{"compound": "ZrVTi2Ge2Si6", "space_group": "C2, monoclinic", "method": "PET-OMat-S (machine-learned potential)", "formation energy [eV per atom]": -0.46}